DFT results

* CdOI2 [R3m]: r²SCAN+rVV10 net magnetization 0.00 Bohr magnetons per atom
* Mn2SnSiO6 [Pnma]: r²SCAN+U+rVV10 net magnetization 0.00 Bohr magnetons per atom
* Al2O3 [C2/c]: r2SCAN net magnetization 0.00 Bohr magnetons per atom
* strontium silver gallium selenide (SrAg3GaSe4) [Pnna]: r2SCAN net magnetization 0.00 Bohr magnetons per atom
* FeV(BO3)2 [P312]: r²SCAN+U net magnetization 0.30 Bohr magnetons per atom
* NiPd2Cd intermetallic [P4/mmm]: PBEsol net magnetization 0.21 Bohr magnetons per atom
* zirconium chromium silicide (Zr2Cr3Si5) [Ibam]: r2SCAN (remark: the magnetic order is undecided) net magnetization 0.00 Bohr magnetons per atom
* MgFeHfVO6 [R3]: r²SCAN+U net magnetization 0.30 Bohr magnetons per atom
* MoSi2As4 [P63/mmc]: r²SCAN+rVV10 net magnetization 0.00 Bohr magnetons per atom
* Cu4Cd4MnFe3Sn4O20 [Pmm2]: r²SCAN+U net magnetization 0.00 Bohr magnetons per atom
* cesium europium yttrium fluoride (CsEuYF7) [Cm]: r²SCAN+rVV10 (remark: the magnetic order is undecided) net magnetization 0.60 Bohr magnetons per atom
* strontium tungsten germanide (SrW4Ge) [P21/m]: r2SCAN net magnetization 0.00 Bohr magnetons per atom
* thallium iron iodide (TlFeI3) [Pnma]: r²SCAN+U+rVV10 net magnetization 0.00 Bohr magnetons per atom
* GdCu3O3 [Pccn]: r2SCAN net magnetization 0.00 Bohr magnetons per atom
* Ti2Ni3Bi3 intermetallic [Fddd]: r²SCAN+rVV10 net magnetization 0.00 Bohr magnetons per atom
* Sr5PtC2S2 [P3m1]: r2SCAN net magnetization 0.00 Bohr magnetons per atom
* CrV2O5 [Cc]: HSE06 net magnetization 0.00 Bohr magnetons per atom
* Fe4Ru2O11 [Cc]: r²SCAN+U net magnetization 0.00 Bohr magnetons per atom
* Na6Co4O9Cl [Cm]: r²SCAN+U net magnetization 0.02 Bohr magnetons per atom
* copper palladium oxide (Cu2PdO3) [Cccm]: r²SCAN+U+rVV10 net magnetization 0.00 Bohr magnetons per atom
* SiAs4O12 [P21/c]: r2SCAN net magnetization 0.00 Bohr magnetons per atom
* sodium lanthanum manganese oxide (NaLaMn2O6) [Pmma]: r²SCAN+U net magnetization 0.00 Bohr magnetons per atom
* hafnium vanadium oxide (HfV2O5) [P21/c]: r²SCAN+U+rVV10 (remark: the magnetic order is undecided) net magnetization 0.00 Bohr magnetons per atom
* InGe3N5 [Pna21]: r2SCAN net magnetization 0.00 Bohr magnetons per atom
* Ag3Ge2 [P-3m1]: r2SCAN net magnetization 0.00 Bohr magnetons per atom
* Ti2VZn [P42/mmc]: r2SCAN net magnetization 0.00 Bohr magnetons per atom
* zirconium platinum carbide (Zr5Pt3C) [P63/mcm]: r2SCAN net magnetization 0.00 Bohr magnetons per atom
* TiIr2O7 [Pnna]: r²SCAN+rVV10 net magnetization 0.00 Bohr magnetons per atom
* Ti4CO2 [R-3m]: r²SCAN+rVV10 net magnetization 0.00 Bohr magnetons per atom
* TiMn2Pd2 intermetallic [Immm]: r2SCAN net magnetization 0.00 Bohr magnetons per atom
* UNb3 intermetallic [R-3m]: r2SCAN (remark: the magnetic order is undecided) net magnetization 0.10 Bohr magnetons per atom
* titanium chromium boride (TiCrB4) [Immm]: r2SCAN net magnetization 0.31 Bohr magnetons per atom